Sn<sub>4</sub>AgPd<sub>3</sub> (P6<sub>3</sub>/mmc) was studied in r²SCAN, where its volume equals 20.8 Å³ per atom.
Within r²SCAN, Zr<sub>2</sub>Sc<sub>2</sub>CsN<sub>5</sub> (P6<sub>3</sub>/mmc) is found to have an elongation of the equilibrium shape of 1, a share of the equilibrium shape on its main form of face of 87 % and a mean surface energy of the equilibrium shape of 0.38 J/m².
Within r²SCAN, RhSrGe<sub>3</sub> (I4mm) is found to have a magnetic moment of 0.00 μB per atom.
Within r²SCAN, Ga<sub>3</sub>CuIr (P3m1) is found to have a volume of 15.5 Å³ per atom.
D022 TaAl3 (I4/mmm) was studied in r2SCAN+rVV10, where its calculated band gap equals 0.00 eV. When it is measured, the band gap is 0 eV (metallic, no gap).
BaSi<sub>3</sub>O<sub>7</sub> (P2<sub>1</sub>) was studied in derived from the study of a defect (r2SCAN, against HSE06's band edges), and from the study of self-trapping (r2SCAN, with the carrier's self-interaction removed), where its cost of replacing a hole by a proton equals -1.55 eV.
Ru<sub>2</sub>SrAs<sub>2</sub> (I4/mmm) was studied in r²SCAN, where its energy above competing phases equals -117 meV/atom and its states at Fermi level equals 0.33 per eV per atom.
The (1 0 2) surface of CuN<sub>2</sub>O<sub>6</sub> (P4<sub>1</sub>2<sub>1</sub>2) was studied in r2SCAN+U+rVV10 (remark: perhaps lowered by a distortion), where its surface energy equals 0.08 J/m².